a Σ13(510) grain boundary in Cu with S in hole 1 | PET-MAD (a learned potential) | segregation energy per defect: -0.552 eV | GB expansion eGB: 0.674 Å